- MgMn3AuSn (R3m): N12 (remark: not the ground state; doubtful: the cell and its end members may not have kept one structure) MgMn4Sn–MgAu4Sn mixing energy (F-43m endmembers as reference) 115.8 meV atom⁻¹